Calculated properties

1. Ag-Al compound Ag₃Al (space group C2/m, monoclinic), (100) surface plane, film 10.0 angstroms in thickness: LDA density of states within about 0.2 eV of the Fermi level 0.293 states/eV per atom
2. barium zirconium phosphide BaZrP₂ (space group R3̄m, rhombohedral), (112̄0) surface plane, film 9.8 angstroms in thickness: PBEsol density of states within about 0.2 eV of the Fermi level 0.329 states/eV per atom
3. lanthanum palladium germanide LaPdGe₂ (space group Cmcm, orthorhombic), (001) surface plane, film 6.6 angstroms in thickness: r²SCAN density of states within about 0.2 eV of the Fermi level 0.772 states/eV per atom
4. Fe-Zn-Ga compound Fe₄ZnGa (space group C2/m, monoclinic), (110) surface plane, film 14.0 angstroms in thickness: BEEF-vdW density of states within about 0.2 eV of the Fermi level 0.607 states/eV per atom, largest spin moment on one atom 2.672 μB